Computed values

| compound | space group | case | theory | remark | result | measured |
|---|---|---|---|---|---|---|
| Ag3Rh2Mg4 | P-3m1, #164 | neutral Rh vacancy (V_Rh), 36-atom cell | HSE06 | - | DOS within ~0.4 eV of E_F 0.249 states/eV per atom | - |
| Pt5Cu4 | P1 | neutral Pt vacancy (site 2 of 5), 36-atom cell | r2SCAN | - | DOS within ~0.4 eV of E_F 0.759 states/eV per atom | - |
| TiZrSr2O6 | C2/m, #12 | neutral Ti-on-Sr antisite (Ti_Sr), 30-atom cell | TM | - | net magnetic moment of the simulation cell (spin only) 2.003 Bohr magnetons; maximum spin magnetic moment on a single atom 0.879 Bohr magnetons | - |
| AuPdSrAs2(100) surface | P4/nmm, #129 | 8.9 Å film | r2SCAN | - | specific surface energy 0.73 J m⁻² | - |
| fcc Ir | Fm-3m | (311) surface, 6.9 Å film | PBEsol | - | specific surface energy 3.32 J m⁻² | - |
| Sn2PdRuTa2 | I-42d, #122 | - | r2SCAN+rVV10 | - | volume 19.6 Å^3/atom | - |
| Ta5VSn2 | P-4m2 | In substituting for Sn, 1 in 8 | r2SCAN | - | a-axis lattice constant 5.265 Å; cell parameter along the c axis 5.205 Å; mean dopant-site bond length (CN = 12) 2.943 Å; per-atom volume change ΔV/V_0 0.068 % | - |
| Al5ZrSc2(100) surface | I4/mmm, #139 | 6.1 Å film | mBEEF | doubtful: it includes the strain energy of another functional's geometry | specific surface energy 1.39 J m⁻² | - |
| germanium disulfide | I-42d, #122 | C replacing Ge (C_Ge), 1 in 10 | r2SCAN | - | calculated max. energy gap near E_F 2.865 eV; calculated energy gap between occupied and unoccupied states 2.865 eV | undoped GeS2 (amorphous): optical gap 3.15 eV |
| BiAgCa(10-10) surface | P63mc, #186 | 4.2 Å film | r2SCAN | - | electron affinity χ 3.51 eV | - |
| AgBa2Si | R3m, #160 | - | MACE-MPA-0 (machine-learned potential) | - | bulk modulus B 20 GPa | - |
| MoWTa6(100) surface | I4/mmm, #139 | 4.6 Å film | HSE06 | doubtful: it includes the strain energy of another functional's geometry | specific surface energy 2.88 J m⁻² | - |
| SnZrO4(110) surface | C2/c, #15 | 9.2 Å film | r2SCAN | - | electron affinity χ 2.94 eV | - |
| La4Zn3Ga | R-3m | (11-20) surface, 13.1 Å film | r2SCAN | doubtful: the cell's symmetry or starting geometry may have kept it from a lower structure | film thickness (nucleus to nucleus) 10.57 Å | - |
| La5CoSn | P4/mmm | Rh substituting for Co, 1 in 4 | vdW-DF-C09 | - | DOS within ~0.4 eV of E_F 1.181 states/eV per atom | - |
| Pt4MoHfSi6 | Pm, #6 | neutral Pt vacancy (V_Pt) (site 1 of 4), 24-atom cell | r2SCAN | - | mean outward relaxation of the nearest neighbours around the defect 0.003 Å; largest host-atom relaxation distance 0.113 Å | - |
| Ga6InP7 | R3m, #160 | Zn replacing Ga (Zn_Ga) (site 1 of 6), 1 in 18 | HSE06 | doubtful | calculated max. energy gap near E_F 1.876 eV | - |
| Ge15Si | Fmm2, #42 | neutral Ge vacancy (V_Ge) (site 2 of 5), 32-atom cell | r2SCAN | - | calculated energy gap between occupied and unoccupied states 0.000 eV | - |
| Cr2YbSi2 | I4/mmm, #139 | - | PBEsol | doubtful | DOS within ~0.4 eV of E_F 2.279 states/eV per atom | - |
| AlBa2Te4 | P21/m, #11 | Br replacing Te (Br_Te) (site 1 of 3), 1 in 16 | LDA | doubtful: it includes the strain energy of another functional's geometry | ΔE_sub -0.92 eV | - |
| NiRb2S2 | Immm, #71 | - | BLYP | - | formation energy per atom -0.86 eV per atom | - |
| Pd2Co3Fe5 | P4/mmm, #123 | - | r2SCAN | - | DOS within ~0.2 eV of E_F 0.523 states/eV per atom; spin polarisation of the electronic states near the Fermi level -53.38 %; maximum spin magnetic moment on a single atom 3.364 Bohr magnetons | - |
| Al2Ti6PN | C2/m, #12 | - | SevenNet-0 (machine-learned potential) | - | G_H 39.42 GPa; isotropic Young's modulus in the Voigt–Reuss–Hill (VRH) scheme 106.3 GPa; largest normal-mode wavenumber at the simulation cell's Brillouin-zone center 516.8 cm-1; ν_VRH 0.349; polycrystalline longitudinal elastic wave velocity v_l 6.435 km/s; polycrystalline shear wave velocity 3.099 km/s | - |
| InCo8(001) surface | I4/mmm, #139 | 3.6 Å film | MACE-MPA-0 (machine-learned potential) | - | specific surface energy 2.08 J m⁻² | - |